1. GaAl₂P₃ (space group P3m1, trigonal), -2.4% [0001] uniaxial strain: PBEsol on HSE06 bands+SOC (remark: doubtful) μh along the stress axis at 300 K 656.4 cm²/Vs, average hole mobility perpendicular to the stress at 300 K 123.0 cm²/Vs